Q: What does r2SCAN give for a tetragonal Pd6CuZn2(110) slab in #136?
A: The E_vac − E_F is 4.87 eV.

Task: estimate the r2SCAN result for orthorhombic Pb16Ti15MoO48 in #42.
Answer: incompressibility 73 GPa